Q: What does DFT-r2SCAN give for Fe$_2$Sr$_3$O$_4$Cl$_2$ (I4/mmm)?
A: The mass density is 4.66 g/cm³, the energy above the lowest-energy combination of other phases is 76 meV per atom and the cohesive energy E$_c$ is 5.02 eV per atom.

Task: estimate the DFT-PBE result for Cu2MoO4 (I41/amd).
Answer: computed energy gap 1.69 eV

Q: What does DFT-HSE06 give for MgSrLi₂F₆ (P1)?
A: The computed energy gap is 9.04 eV.

Task: estimate the DFT-r2SCAN result for BaCdSb (C2/m).
Answer: enthalpy of formation -0.89 eV per atom

Task: estimate the PBEsol+DMFT at 600 K result for SrMnO3 (Pm-3m) (double counting: following, kelvin: 600).
Answer: relative spectral weight of the magnetic ions at the poorer edge of that gap 56 %

Task: estimate the a study of an altermagnet's splitting in HSE06 (with r2SCAN+rVV10's k-mesh correction) result for Co$_2$O$_5$P (C2/c) (remark: from a coarse k-mesh).
Answer: average altermagnetic spin splitting (HSE06) 0.089 eV

Q: What does r2SCAN+U, with Eu²⁺ and U = 5 eV give for GaEuO$_2$Cl (C2/m)?
A: The energy position of the first unoccupied 4f state from r²SCAN+U is 12.5 eV and the position of the highest occupied 4f level (r2SCAN+U) is 2.1 eV.

Task: estimate the DFT-r2SCAN result for the (021) surface of Th2Ru3Ir3B4 (Cmmm).
Answer: E$_{surf}$ 2.15 J/m^2